Simulation summary

BaSrHfSnO6 (P42/mmc), -1.5% biaxial strain in the (001) plane
functional: GGA-PBEsol
electron band mass: 0.36 m0

Nb3WPt4Si4 (Pm)
functional: MACE-MPA-0 (machine-learned potential)
G_Hill: 82.83 GPa
Young's modulus E in the Hill approximation: 225.2 GPa
Voigt-Reuss-Hill Poisson ratio ν_VRH: 0.360
longitudinal sound velocity v_l (polycrystalline): 5.503 km s⁻¹
polycrystalline transverse sound velocity: 2.576 km s⁻¹
Debye temperature from elastic wave velocities: 349.9 K

Cu2InScO4 (P-3m1)
functional: r²SCAN
remark: without LO-TO splitting
highest optical phonon frequency at Γ: 737 cm^-1

Ag3Hg3Sn2 (Pmm2)
functional: PET-OMAD-S (machine-learned potential)
mean atomic volume: 21.0 Å^3/atom